- Mg2IrIn in P6_3/mmc: DFT-r2SCAN formation energy -0.4 eV/atom
- ordered HgTe0.25S0.75 in Pmn2_1: r2SCANh magnetic moment 0.0 μB/atom